First-principles data

trigonal PtTiS$_{2}$Se$_{2}$ [P3m1, trigonal], -3% axial strain in the [1$\bar{1}$00] direction; r²SCAN+D3(BJ); lowest optical phonon at the zone centre (negative if imaginary): 28.27 cm⁻¹
tetragonal PtLaGe$_{3}$ [I4mm, tetragonal]; MACE-MPA-0 (machine-learned potential); lowest optical phonon at the zone centre (negative if imaginary): 69.65 cm⁻¹
tetragonal Cu$_{2}$LuLaO$_{2}$Se$_{2}$ [P4mm, tetragonal], -2% isotropic strain within the (100) plane; DFT-r2SCAN; lowest optical phonon at the zone centre (negative if imaginary): 52.06 cm⁻¹; mean electronic relative permittivity: 7.379; long-wavelength refractive index (mean over directions): 2.716
trigonal AuBa$_{2}$ [P$\bar{3}$m1, trigonal], [11$\bar{2}$0]–[0001] shear strain: +3%; PET-OMat-S (machine-learned potential); lowest optical phonon at the zone centre (negative if imaginary): 55.85 cm⁻¹
CaZnSi2N4 [I-4]; DFT-PBEsol; lowest optical phonon at the zone centre (negative if imaginary): 171.9 cm⁻¹; mean electronic relative permittivity: 5.404; long-wavelength refractive index (mean over directions): 2.325; birefringence (extraordinary less ordinary index): -0.051
tetragonal SiGe$_{9}$ [I$\bar{4}$m2, tetragonal]; GFN1-xTB (tight binding); lowest optical phonon at the zone centre (negative if imaginary): 50.70 cm⁻¹
orthorhombic NiZnSc$_{4}$Mg$_{4}$ [Cmmm, orthorhombic]; DFT-r2SCAN; lowest optical phonon at the zone centre (negative if imaginary): -52.13 cm⁻¹
NiAl2 [Cmmm]; DFT-PBEsol; lowest optical phonon at the zone centre (negative if imaginary): 128.1 cm⁻¹
tetragonal BiRb$_{2}$OF$_{5}$ [I4mm, tetragonal]; SevenNet-0 (machine-learned potential); lowest optical phonon at the zone centre (negative if imaginary): -41.38 cm⁻¹
monoclinic CsO$_{2}$F$_{2}$ [C2/m, monoclinic], in the RbO$_{2}$F$_{2}$ lattice; DFT-HSE06; lowest optical phonon at the zone centre (negative if imaginary): -100.8 cm⁻¹
rhombohedral TaAgCl$_{6}$ [R$\bar{3}$, rhombohedral], -0.75% isotropic strain within the (0001) plane; PET-OMAD-S+D3(BJ) (machine-learned potential); lowest optical phonon at the zone centre (negative if imaginary): 56.86 cm⁻¹
monoclinic ZrS$_{3}$ [P2$_{1}$/m, monoclinic], +0.75% axial strain in the [100] direction; rev-vdW-DF2; lowest optical phonon at the zone centre (negative if imaginary): 77.98 cm⁻¹
Mg3PtAl3Ge2 [P-62m]; PET-OMAD-S (machine-learned potential); lowest optical phonon at the zone centre (negative if imaginary): 118.7 cm⁻¹
AlB2-type TiB$_{2}$, +1.2% isotropic strain within the (10$\bar{1}$0) plane; DFT-HSE06; lowest optical phonon at the zone centre (negative if imaginary): 513.1 cm⁻¹
triclinic SeAt [P$\bar{1}$, triclinic]; DFT (LDA) (remark: doubtful: it relaxed to a cell whose proportions differ from the given one's by over 8%); lowest optical phonon at the zone centre (negative if imaginary): 37.84 cm⁻¹
cubic RhHf$_{3}$ [Fm$\bar{3}$m, cubic]; DFT (LDA); lowest optical phonon at the zone centre (negative if imaginary): 118.9 cm⁻¹